bare iridium (111) substrate, band of the Mo-Cl stretch of Cl bonded to Ir and Mo (one mode per cell) at the reacting site after the step MoO2Cl2 → MoOCl2* + O*, cell area 1.0 nm² / r2SCAN+rVV10 (remark: not checked against measurements; the product may have lower forms) / out-of-plane IR intensity per cell 5.8 km/mol